Calculated properties

amorphous InGaZnO₄ with a low mass density of 5.53 g cm⁻³, O atom (bonded to 1 In, 1 Ga and 1 Zn; 3.82 Å from the defect) at an O vacancy holding two H (charge 0; as two H on metals; the missing O was bonded to 4 In; nearest metals In at 2.1 Å, In at 2.3 Å, In at 2.3 Å, In at 2.5 Å and Zn at 3.5 Å); DFT-r2SCAN (remark: not checked against measurements; a learned potential made the glass; the structure isn't a minimum in HSE06; with the core hole its sign may differ); initial-state O 1s core-level shift (CLS) from the mean O binding energy in the defect-free film 0.07 eV; O 1s binding energy shift in the initial-state approximation, relative to the same atom without the defect -0.03 eV